First-principles data

Calculations on BC2N (P2221, no. 17) ((010)-plane biaxial strain: -2.4%) with PBE yield a volume of 5.7 Å³ per atom.